Computed values

compound, space group, case, functional, remark, result
Y7Pd2S2, -, "slab model of the (010) surface, roughly 15 angstroms thick, using the ordered phase's crystallographic axes, outermost yttrium atoms replaced by lanthanum", HSE, -, density of states within about 0.2 eV of the Fermi level 0.788 states/eV per atom
Pd4Ag3AuZn2, Amm2, -, r²SCAN, -, transverse speed of sound in a polycrystal 1.971 km/s; elastic Debye temperature 265.0 K
La2IrPd(1 1 0) surface, P4/mmm, 5.0 Å thick film, HSE, -, work function 2.53 eV
B4P3N, Imm2, -, HSE, -, hole mass (harmonic mean over directions) 0.340 m_e
Zr2TaTe6, C2/m, "two-dimensional (2D) nanosheet, 2-layer", rev-vdW-DF2, -, work function 4.85 eV
ZrTa3Ga2(1 1 0) surface, Fmm2, 8.9 Å thick film, AM05, -, work function 3.75 eV
Ga4Al4Te3Se5, P3m1, "Cl replacing Se (site 2 of 5), on 1 of 20 sublattice sites", HSE06+D3(BJ), -, computed gap between filled and empty levels 0.000 eV
Ca6SeTeS4, C2, -, HSE, -, volume 25.2 Å³ per atom
Sc4NS(0 1 0) surface, C2/m, 8.4 Å thick film, HSE, -, computed band gap 0.00 eV
TiMo3W2PtAl, Pm, -, r²SCAN, -, density of states within about 0.4 eV of the Fermi level 0.876 states/eV per atom; shear modulus (Hill average) 107.0 GPa; Young's modulus (Hill average) 280.6 GPa; energy of mixing from TiMo5PtAl and TiW5PtAl in the Pmm2 structure 6.097 meV/atom; Poisson's ratio (Hill average) 0.311; longitudinal speed of sound in a polycrystal 5.604 km/s
Ir5Rh3, Cmmm, "Ag replacing Rh (next to 10 Ir and 2 Rh), on 1 of 12 sublattice sites", PET-OMAD-S (machine-learned potential), -, substitution energy 1.48 eV
AlCu(0 1 0) surface, P21/m, 10.0 Å thick film, MS-PBEl, -, work function 4.59 eV
HfZrSn2S8, C2/m, -, r²SCAN, -, density 4.462 g/cm³; mean distance to the nearest neighbour 2.552 Å; lattice constant a 12.80 Å; lattice constant b 7.343 Å; lattice constant c 7.339 Å; β of the conventional cell 124.5 °
Pt6Cu5Sb, Immm, "(001) surface, 5.9 Å film", r²SCAN, -, mean distance to the nearest neighbour 2.631 Å; distance between the film's outermost nuclei 4.250 Å; shortest distance between two atoms 2.592 Å
PdAu4Ag3, -, "(100) film, about 10 Å thick ({110} on the underlying tetragonal axes), with Cd for the outermost Ag", GGA-PBEsol, -, work function 4.66 eV
ordered HgSe0.2Te0.8(0 1 0) surface, Cm, 9.1 Å thick film, PBEsol+D3, "doubtful: the cells may differ in a second way, such as a distortion that only some of them made, so their differences needn't come from the stated change", ionization energy 5.10 eV